formula	symmetry	system	functional	remark	result
the reaction N2H4* → 2 NH2* on Mo(110) precovered with 6.2 I per nm²	-	1.12 nm² cell	optB88-vdW//rev-vdW-DF2	the same calculation in rev-vdW-DF2 missed its lab check on clean surfaces' barriers; only an estimate, as no saddle converged	reaction barrier measured from the adsorbed reactant 0.67 eV; E$_{a}$ of the reverse step, with the products adsorbed apart as the reference 3.17 eV; ΔE$_{TS}$ relative to the clean surface (gas-phase reference for both) 0.99 eV
K/Ta co-substituted Sr$_{4}$Ti$_{3}$O$_{10}$ (Ruddlesden-Popper phase, 1 K replacing Sr and 1 Ta replacing Ti in 2 f.u.)	-	lowest arrangement found, stress-free, space group C2, the ideal Ruddlesden-Popper cell's axes a ≤ b	PBEsol on r2SCAN+rVV10 geometries	not checked against measurements	average Born effective charge of Ti along the a axis 6.87 e; average Ti Born charge Z* parallel to b 6.86 e; Born effective charge along c averaged over all Ti ions 5.48 e; average Born effective charge of Ta along the a axis 7.86 e; average Ta Born charge Z* parallel to b 7.89 e; Born effective charge along c averaged over all Ta ions 6.46 e
O vacancy with added 2 H near the interface of SiO2 on relaxed Si0.5Ge0.5(001)	-	0.0 Å into the amorphous SiO2 from interface 1	HISS	one site in one model; a metastable level in HSE06; the passivant doesn't stay bonded at the defect; the same calculation in HSE06 missed its lab check	defect transition level (+2/+1) above E$_{V}$ of Si$_{0.5}$Ge$_{0.5}$ 0.19 eV
GaAs (F-43m) with P on 3.12% of the As sites (6.9×10²⁰ cm⁻³)	-	periodic array of neutral dopants, at the undoped r2SCAN lattice, no spin-orbit coupling	LAK on r2SCAN geometries	not checked against measurements	rms electron–defect scattering matrix element of the dopant multiplied by supercell volume Ω, for q = 0.96 Å⁻¹ at 0.42 eV from the conduction band edge 12 eV Å³
abstraction RhH(CO)$_{4}$(g) + Cl(g) → Rh(CO)$_{4}$(g) + HCl(g)	-	-	ωB97M-V//ωB97X-D3(BJ)	-	Eckart tunneling coefficient of the highest-lying transition state at 100 °C 1; Eckart tunneling coefficient of the highest-lying transition state at 200 °C 1; Eckart tunneling coefficient of the highest-lying transition state at 300 °C 1; Eckart tunneling coefficient of the highest-lying transition state at 400 °C 1
cerium-doped Hf$_{0.5}$Zr$_{0.5}$O$_{2}$ in the polar Pca2_1 phase, Ce on 12.5% of cation sites	-	(111) film at -2% biaxial strain, one quasi-random Hf14Zr14Ce4O64 cell, uniform polarization reversal through the tetragonal structure	PBEsol	the same calculation in r2SCAN+rVV10 missed its lab check; real films switch at far lower fields	intrinsic coercive field from max. dE/dP along the path, forward switching 6.3 MV/cm; intrinsic coercive field from the maximum slope of the switching path, backward 6.8 MV/cm
zinc blende SiGe	F$\bar{4}$3m	substitutional Zn on the Si site, an ordered alloy, net spin 1 μB at charge -1 and 0 μB at charge -2	HSE06	from an extrapolated curve; such barriers missed their lab check, and real ones can be far lower	classical hole capture barrier at charge -2 from the configuration coordinate diagram 0.93 eV
1L H-MoTe$_{2}$ on polar 1L CuBiP$_{2}$S$_{6}$	-	√3×√3 on 1×1 cells, rotated by 30°, the polar layer strained to fit, the polar layer's dipole towards H-MoTe2, which lies on its side with the Cu	optB86b-vdW	not checked against measurements	vacuum-to-vacuum electrostatic potential step (top minus bottom) 0.337 V
HCOOH adsorbed on Ru(10$\bar{1}$5) with an O precoverage of 8.9 nm⁻²	-	1.35 nm² cell	optB88-vdW//rev-vdW-DF2	the same calculation in rev-vdW-DF2 missed its lab check on clean surfaces; an adsorbed state may be short-lived; the search may have missed a lower arrangement of the layer	shift in adsorption energy vs. the clean surface (positive if weaker) 0.25 eV
cubic yttria	Ia$\bar{3}$	O-Zr pair (O$_{\mathrm{i}}$–Zr$_{\mathrm{Y}}$), charge -1, C1 symmetry, local vibrational mode: the highest of 3, mainly a stretch of Zr-O	HSE06 at r2SCAN's lattice	its lab check passed, but had no case like this	harmonic vibrational wavenumber 682 cm^-1
a bilayer of SnSSe (Se-Sn-S from the bottom) on HfSe2 in AbC AcB stacking	-	sites lettered from the bottom, anions in capitals, strained to a common lattice	HSE06 on r2SCAN+rVV10 geometries	not checked against measurements	Γ-point valence band edge referenced to the upper vacuum level -6.383 eV; layer-projected weight of the valence band maximum (VBM) on layer 1 from the bottom 99 %; layer-projected weight of the valence band maximum (VBM) on layer 2 from the bottom 1 %; M-point conduction-band minimum (CBM) measured from the upper-surface vacuum level -5.213 eV; CBM weight on layer 1 from the bottom 9 %; CBM weight on layer 2 from the bottom 91 %
reaction SiH$_{3}$Cl* → SiH$_{3}$* + Cl* on Si-terminated tetragonal WSi$_{2}$(112) precovered with 4.0 N(CH$_{3}$)$_{2}$ per nm²	-	1.24 nm² cell	r2SCAN+rVV10//rev-vdW-DF2	the same calculation in rev-vdW-DF2 missed its lab check on clean surfaces' barriers; the barrier may be too high, as the path starts above the reactants' lowest state	reaction barrier measured from the adsorbed reactant 1.39 eV; E$_{a}$ of the reverse step, with the products adsorbed apart as the reference 2.28 eV; E$_{TS}$ − E(gas-phase reactant) 1.06 eV; ΔE$_{TS}$ relative to the clean surface (gas-phase reference for both) 1.09 eV
α-aluminum oxide	R$\bar{3}$c	substitutional Li on the Al site, charge -1, spin 1/2, about C1 symmetry, nucleus: Al with 6 O at 1.86 to 1.95 Å, 1.92 Å from the atom with the most spin	HSE06	-	²⁷Al nuclear quadrupole coupling constant (NQCC) 4.79 MHz; electric field gradient asymmetry parameter 0.81; Voronoi atomic spin population ρ -0.005 electrons; s-projected spin magnetization within the atom's PAW sphere -0.002 electrons; net p-electron spin within the atom's projector augmented-wave sphere -0.004 electrons; d-projected spin magnetization within the atom's PAW sphere -0.001 electrons
the reaction Hf(NH3)F2* → Hf(NH2)(HF)F* on Hf/N-terminated HfN(100)	-	-	harmonic transition-state theory on r2SCAN+rVV10//rev-vdW-DF2	the same calculation in rev-vdW-DF2 missed its lab check on barriers; the path's real top is probably higher; probably too high; only an estimate, as no saddle converged	decadic logarithm of the forward rate coefficient in s⁻¹ at 200 °C -13.5; decadic logarithm of the forward rate coefficient in s⁻¹ at 300 °C -8.7; decadic logarithm of the forward rate coefficient in s⁻¹ at 400 °C -5.3; lg(k$_{rev}$/s⁻¹) at 300 °C 4.5
freestanding (110)-oriented rutile TiO$_{2}$ (P42/mnm) film 6 cation layers thick	-	2×1 cell, bare, doped with 2 Y for Ti and 1 O vacancy per 38 Å² cell, dopants in the second cation layer	r2SCAN+rVV10	this method missed its lab check	ΔE$_{seg}$ of Y from the middle of the slab (favorable if < 0) -0.234 eV per Y
reactant complex (RC) for the ligand-exchange reaction WH(O)Cl$_{3}$ + BH$_{3}$ → WH$_{2}$(O)Cl$_{2}$ + BH$_{2}$Cl in the gas phase	-	singlet	ωB97M-V//ωB97X-D3(BJ)	not checked against measurements	enthalpy at 298 K with respect to the infinitely separated reactants -73.7 kJ/mol
unsupported 6-cation-layer Hf$_{0.5}$Zr$_{0.5}$O$_{2}$ (010) slab cleaved from the antipolar Pbca phase	-	indexed on a 10.0 × 5.2 × 5.1 Å cell, Hf and Zr in alternate planes, with 2 HF taken up on each face per 51 Å² cell	r2SCAN+rVV10	not checked against measurements; sensitive to the arrangement of H	average bond length d of OH with 2 cation neighbors on the higher-vacuum-level side 2.17 Å; average Bader charge of OH bonded to 2 cations on the surface with the higher vacuum level -0.65 e
Zn segregant at the Ta-terminated Rh(111)/WC-type TaN(0001) coincidence interface	-	one solute atom per 1.00 nm², matched at 16:13 surface cells, rotated by 13.9°, TaN strained by 1.5% and 1.5%	r2SCAN	this method missed its lab check; an idealized interface, with no sites tried inside the TaN; the host has moments that may be an artifact; the conductor would break within itself first	change in Griffith work of interfacial separation per solute atom (Rice-Wang, negative if embrittling), solute on the rhodium fracture surface -0.46 eV; change in ideal work of separation per area, solute remaining on the Rh surface -0.07 J/m^2
dissociation of adsorbed dihydrido(cyclopentadienyl)aluminium into adsorbed AlH$_{2}$ and adsorbed cyclopentadienyl on the (110) surface of Al/Co-terminated CoAl	-	-	RPBE//rev-vdW-DF2	an adsorbate's ring lies on the surface, and has nearly left its metal; the program warned about an electronic state	reaction barrier measured from the adsorbed reactant 0.48 eV
Ir(111)-(2×2)-O (θ = 1/4, fcc sites)	-	surface Ir atom (bonded to H and 9 Ir; 1.2 Å below the adsorbate-free surface's top heavy atom) beside reacted AlH3(NMe3) (split into C3H11AlN (on Ir and O) and H (on Ir)), coverage 0.98 per nm²	r2SCAN ΔSCF on r2SCAN+rVV10 geometries	its lab check passed, but had no case like this; other products may be lower	Ir 4f7/2 core-level binding energy (CLBE, Fermi-level reference, aligned to one measured peak) 60.44 eV; ΔBE(Ir 4f7/2) vs. the substrate peak -0.37 eV; Ir 4f7/2 core-level shift excluding final-state screening, relative to the same line of the substrate -0.53 eV; final-state contribution to the Ir 4f7/2 core-level shift relative to the substrate peak 0.16 eV
hydroxylated α-cristobalite SiO$_{2}$(101) (single silanols, 4.9 OH/nm²)	-	band of the umbrella of CH3 bonded to O (3 modes per cell) at the reacting site before the step O-Hf(OMe)3* + H2O → O-Hf(OH)(OMe)2* + MeOH (earlier: Hf(OMe)4 monomer binds at O-H and loses OMe as MeOH), 1.6 nm² cell	rev-vdW-DF2	not checked against measurements	per-cell infrared absorption intensity for light polarized normal to the surface 0.9 km/mol
Hf in place of one Si atom in the top plane of the Co/Si-terminated CoSi2(110) surface	-	-	r2SCAN+rVV10 on rescaled rev-vdW-DF2 geometries	the same calculation in rev-vdW-DF2 missed its lab check on pure metals	ΔE$_{sub}$ (Hf from Hf(s), Si to Si(s)) -0.03 eV; segregation energy E$_{seg}$ with respect to the same type of site at a depth of 3.8 Å (negative if this site is favoured) -0.54 eV
cubic indium(III) oxide	-	Zn-Sn pair (Zn$_{\mathrm{In}}$–Sn$_{\mathrm{In}}$), charge 0, on the In site with 6 O at 2.13 to 2.23 Å and the In site with 6 O at 2.18 Å, atom: O with 1 Sn at 2.05 Å, 2 In at 2.13 to 2.21 Å and 1 Zn at 2.41 Å, 2.1 Å from the defect	HSE06 ΔSCF on r2SCAN geometries	such values missed their lab check	O 1s core-level shift (CLS) referenced to the ideal bulk crystal -0.07 eV
tetragonal tin	I4$_{1}$/amd	white-tin-type structure, in tension along [110], other stresses relaxed	r2SCAN	-	volume change at 1% tensile strain 0.5 %; volume change at 2.5% tensile strain 1.1 %; volume change at 5% tensile strain 2.3 %; volume change at 7.5% tensile strain 3.4 %; volume change at 10% tensile strain 4.2 %; volume change at 12.5% tensile strain 4.8 %
gaseous IF2	-	name: iodine difluoride	binary-encounter-Bethe (BEB) theory on G0W0 levels//ωB97X-D3(BJ)	not checked against measurements	12 eV total electron ionisation (EI) cross-section 0.0819 Å²; 15 eV total electron ionisation (EI) cross-section 0.540 Å²; 20 eV total electron ionisation (EI) cross-section 1.89 Å²; 30 eV total electron ionisation (EI) cross-section 4.02 Å²; 50 eV total electron ionisation (EI) cross-section 6.04 Å²; 70 eV total electron ionisation (EI) cross-section 6.71 Å²
bare, unpassivated (10$\bar{1}$0) AlN	-	surface Al atom (bonded to 3 N, and to O of the adsorbate; level with the adsorbate-free surface's top heavy atom; one of 2 alike) beside reacted hexafluoroacetylacetone (enol) (split into C5H2F5O2 (on Al and N) and F (on Al)), coverage 1.08 per nm²	HSE06 ΔSCF on r2SCAN+rVV10 geometries	its lab check passed, but had no case like this; its calibration, in a metal, may not carry over; other products may be lower	binding energy E$_{b}$ of the aluminum 2p3/2 level with respect to the vacuum level of the surface without adsorbates (calibrated to one measured line) 78.59 eV
hexagonal boron nitride	-	vacancy-Si pair (V$_{\mathrm{N}}$–Si$_{\mathrm{B}}$), at the measured lattice, charge +1, spin 1/2, about C2 symmetry, nucleus: N with 3 B at 1.41 to 1.45 Å, 1.41 Å from the atom with the most spin, mean of 2 alike	HSE06	-	net p-electron spin within the atom's projector augmented-wave sphere 0.019 electrons
monoclinic ZrO$_{2}$, space group P21/c, with Ca on 6.25% and Ta on 12.5% of cation sites	-	stress-free, one quasi-random Zr26Ta4Ca2O64 cell	r2SCAN+rVV10	not checked against measurements	computed band-gap energy (counting any defect levels) 4.00 eV
β-silicon nitride	-	substitutional C on the Si site	DD-RSH-CAM	-	charge-state transition level (0/1+) referenced to the VBM 1.36 eV; donor ionization energy (0/1+) 5.52 eV
diamond-cubic germanium	-	As–vacancy pair (E center) (V$_{\mathrm{Ge}}$–As$_{\mathrm{Ge}}$), at the measured lattice, charge -2, spin 1/2, about Cs symmetry, nucleus: Ge with 3 Ge at 2.48 to 2.53 Å, with the most spin, mean of 2 alike	DD-PBE0 on HSE06 geometries	probably depends on the cell's size; sensitive to the k-mesh	Voronoi atomic spin population ρ 0.133 electrons
hydroxylated monoclinic HfO2(001), with 7.6 bridging OH per nm²	-	band of the bend of OH bonded to two Hf (the 3rd highest in wavenumber of 3 such; 4 modes per cell), 1.1 nm² cell	PBEsol	such values missed their lab check in r2SCAN+rVV10; less sure, as it couples to atoms that were held	harmonic vibrational frequency (intensity-weighted average) 642 cm^-1
a-InGaZnO$_{4}$ surface at a coverage of 6.9 OH/nm²	-	band of the O-H stretch of weakly hydrogen-bonded OH bonded to Ga (one mode per cell) at the reacting site before the step O-H* + MoO2Cl2 → O-MoO2Cl* + HCl, 1.2 nm² cell	r2SCAN+rVV10	such values missed their lab check in r2SCAN+rVV10; one small patch, and a learned potential made the glass; rough for a hydrogen-bonded group	anharmonic frequency (Morse estimate) 3491 cm^-1